Calculated properties

β′-CuZn, (110) face, 8.4 Å film
functional: DFT-PBE
work function Φ: 4.52 eV